formula & space group & case & functional & remark & result \\
\hline
argutite (GeO$_2$) & - & antimony atom occupying a germanium lattice site ($\mathrm{Sb_{Ge}}$), direction-averaged, q = +1, n$_{def}$ = 1e20 cm⁻³, carrier-phonon scattering not included & PBEsol (partly with r2SCAN force constants) + T-matrix and Boltzmann transport & the same calculation in r2SCAN missed its lab check on dopants that give free carriers & lattice thermal conductivity κ$_L$ at room temperature in the mass-only approximation for defect scattering 41.1 W/mK \\
GaN (wurtzite), Gd content 16.7% of cation sites & - & unstressed, disorder represented by a single Ga$_{40}$Gd$_8$N$_{48}$ quasirandom cell & DFT (LDA) & not checked against measurements & lattice constant a 3.262 Å; unit-cell parameter c 5.223 Å \\
Br$_2$ adsorption complex on clean Cu(111) & - & coverage 1.14 per nm², reacted: split into 2 × Br (on Cu), 1 Br-Br bond opened & RPBE & the same calculation in r2SCAN+rVV10 missed its lab check & reactive adsorption energy relative to the gas-phase molecule (negative = exothermic) -2.95 eV \\
amorphous In-Ga-O with In:Ga = 3:1 & - & In atom (bonded to 4 O and 1 H; to 5 O without the defect; 1.93 Å from the defect) at an O vacancy holding one H (charge -1; as H on metal; the missing O was bonded to 2 In and 1 Ga; nearest metals In at 2.0 Å, In at 2.0 Å, In at 3.4 Å, In at 3.4 Å and In at 3.5 Å) & HSE06 on r2SCAN geometries & such values missed their lab check, which had only other elements; a learned potential made the glass; metals trap two of the electrons, and in HSE06 such forms are almost never as stable as charge +1 & ¹¹⁵In quadrupolar coupling constant C_Q -118 MHz \\
appearance of O⁺ from gaseous SnO$_2$ under electron impact (co-products: SnO + 2 e⁻) & - & - & r2SCAN-D4//ωB97X-D3(BJ) & not checked against measurements & thermochemical onset at 0 K 16.29 eV \\
amorphous In-Zn-O with In:Zn = 1:1 & - & O atom (neighbours Zn at 1.95 Å (which has 4 O), Zn at 1.97 Å (5 O), Zn at 2.16 Å (5 O), In at 2.17 Å (6 O)), quenched, defect-free, sample ID 3, 1 eV broadening applied, energy calibrant: measured ZnO peak & r2SCAN with a full core hole & such values missed their lab check; a learned potential made the glass & O K-edge absorption onset at a cross section of 0.25 Mb 531.40 eV; O K-edge XAS centroid (528–548 eV) 538.53 eV; O K-edge XAS peak position (1st of 3 peaks) 533.8 eV; energy of the 2nd of 3 maxima in the oxygen K-edge X-ray absorption spectrum 538.2 eV; energy of the 3rd of 3 peaks in the O K-edge XAS spectrum 541.0 eV \\
180° ferroelectric domain wall parallel to (010) in the polar orthorhombic (Pca2_1) phase of ZrO$_2$ & - & model with retained tetragonal pattern and half-cell polar-layer offset, -1% biaxial strain perpendicular to the polarization axis & r2SCAN+rVV10 & not checked against measurements & areal energy density of the domain wall 297.4 mJ/m²; domain-wall migration barrier for a one-step shift of the whole wall, with O staying in its cation tetrahedron 39.2 mJ/m²; lattice depinning field of a rigid domain wall at 0 K for the path keeping oxygen in its cation tetrahedron 2.5 MV/cm; ΔP across the wall (O staying in its cation tetrahedron) 114.3 μC/cm²; dilatation normal to the domain wall 8 pm \\
4H-SiC & P6$_3$mc & gallium atom occupying a silicon lattice site ($\mathrm{Ga_{Si}}$), 4H, hexagonal Si site, charge state -1 & DFT-HSE06 & from a small supercell, whose images affect the defect strongly & Ga self-force constant along the softest principal axis 18.9 eV/Å²; middle eigenvalue of the on-site force-constant matrix of Ga 19.6 eV/Å²; on-site force constant of Ga along the stiffest direction 19.6 eV/Å² \\
dissociation of adsorbed CO$_2$ into CO* and O* on Si-terminated NbSi$_2$(10-12) & - & - & r2SCAN+rVV10//rev-vdW-DF2 & not checked against measurements; the surface itself rearranges & energy of reaction with all species adsorbed separately -1.54 eV \\
rutile-type TiO$_2$–HfO$_2$ superlattice with (001) interfaces & - & 7 and 1 cation planes in turn, stress-free, space group Pmna, the ideal rutile cell's axes a ≤ b & DFT-PBEsol & not checked against measurements & a 4.630 Å; unit cell parameter b 4.630 Å; c-axis length 2.978 Å; V$_f$.u. 31.91 Å³; maximum lattice angle deviation from 90° 0.6 degrees \\
reaction (EtCp)* → cyclo[C(CHCH3)CHCHCHCH]* + H* on Si-terminated IrSi(011) (axes b < a < c) & - & - & RPBE//rev-vdW-DF2 & not checked against measurements & energy of reaction with all species adsorbed separately 0.19 eV \\
amorphous SiO2 with 4.1 OH per nm² & - & band of the O-H stretch of hydrogen-bonded OH bonded to Si (one mode per cell) at the reacting site before the step O-H* + O-HfCl3* → (O)2HfCl2* + HCl (earlier: HfCl4 binds at O-H and loses Cl as HCl), 1.5 nm² cell & rev-vdW-DF2 & not checked against measurements; one small patch, and a learned potential made the glass & infrared band strength per cell for out-of-plane polarisation 21 km/mol \\
C–H scission of CpH* to (Cp)* and H* over the TiN(100) facet terminated by nitrogen and titanium & - & - & RPBE//rev-vdW-DF2 & - & transition-state energy relative to the gas-phase reactant 1.00 eV \\
clean Si(100)-p(2×2) surface with asymmetric dimers & - & surface Si atom (bonded to 3 Si, and to N of the adsorbate; 0.5 Å below the adsorbate-free surface's top heavy atom) beside intact adsorbed N2H4, areal coverage of 0.85 per square nanometer & r2SCAN ΔSCF on r2SCAN+rVV10 geometries & at best metastable, as a reacted form is lower & Si 2p3/2 core-level binding energy (CLBE, from the surface's pre-adsorption vacuum level, aligned to one measured peak) 104.95 eV; ΔE$_B$(Si 2p3/2) relative to the substrate line 0.70 eV; Si 2p3/2 initial-state shift vs. the substrate line 0.55 eV; final-state relaxation term in BE(Si 2p3/2) − BE(substrate Si 2p3/2) 0.15 eV \\
cubic Ru & Fm-3m & O interstitial at the (111) coherent twin boundary & DFT-r2SCAN & - & Bader charge of O at the lowest-energy site in the fault -0.99 e; distance between oxygen and its closest atom at the energetically most favorable site in the fault 1.914 Å; net atomic charge of O from Bader analysis, far from the fault -1.04 e; shortest interatomic distance to O at a site far from the fault 2.053 Å; relaxation volume far from the fault 8.6 Å³ \\
Si$_{0.5}$Ge$_{0.5}$(100)-(2×1) surface, each dimer atom capped by one F & - & etch step (*Ge)SiF3 + F(g) → *Ge• + SiF4(g) (F• breaking the last Si-Ge back bond, from the Si side; once the site has reacted with 2 F2), four-coordinate silicon site, initial bond distances 1.56, 1.59 and 1.59 Å to fluorine and 2.36 Å to germanium, 1.22 nm² cell & RPBE//r2SCAN+rVV10 & not checked against measurements; its electronic state is in doubt; one random arrangement of the alloy & ΔE$_{rxn}$ (separated reactants → adsorbed products, before desorption) -4.85 eV; ΔE$_{des}$ of the gaseous product -0.25 eV \\